Calculated properties

When a Ga atom (bonded to 5 O; 3.86 Å from the defect) at interstitial H (charge -1; as H on metal; nearest metals Ga at 1.6 Å, Zn at 2.0 Å, Ga at 3.1 Å, Zn at 3.1 Å and Zn at 3.2 Å) in amorphous Ga-Zn-O with Ga:Zn = 5:1 is calculated with LAK on r2SCAN geometries (remark: such values missed their lab check; a learned potential made the glass; usually not the lowest form at this charge; includes a lasting rearrangement of the glass), the quadrupole coupling C_Q of ⁷¹Ga is 12.1 MHz.
We ran DFT (r2SCAN) on a Ga atom (bonded to 5 O at 1.79 to 2.13 Å) in amorphous Ga₂O₃ (defect-free, quenched sample 7) (remark: such values missed their lab check; a learned potential made the glass) and found that its quadrupole coupling C_Q of ⁷¹Ga is -32.7 MHz and its field-gradient asymmetry η is 0.47.
When a Ga atom (bonded to 4 O; 3.82 Å from the defect) at an O vacancy with one H 2.3 Å away (charge -1; as H on metal; the missing O was bonded to 3 In; the metals nearest to the vacant site are In at 1.5 Å, In at 1.9 Å, In at 2.3 Å, In at 3.1 Å and In at 3.5 Å) in amorphous phase of In-Ga-Zn-O with 10:1:1 cation stoichiometry is calculated with DFT (r2SCAN) (remark: such values missed their lab check; a learned potential made the glass; it may ionize in a larger cell; metals trap two of the electrons, and in HSE06 such forms are almost never as stable as charge +1), the quadrupole coupling C_Q of ⁷¹Ga is 13.6 MHz and the field-gradient asymmetry η is 0.83.
We ran HSE06 on r2SCAN geometries on a Ga atom (bonded to 5 O; to 4 O without the defect; 2.34 Å from the defect) at interstitial H (charge -1; as a hydroxyl; nearest metals Ga at 2.3 Å, Ga at 2.4 Å, In at 2.5 Å, Ga at 2.6 Å and In at 2.9 Å) in amorphous In-Ga-Zn oxide (In:Ga:Zn = 1:2:1) (remark: such values missed their lab check; a learned potential made the glass; metals trap two of the electrons, and in HSE06 such forms are almost never as stable as charge +1; includes a lasting rearrangement of the glass) and found that its quadrupole coupling C_Q of ⁷¹Ga is -24.8 MHz.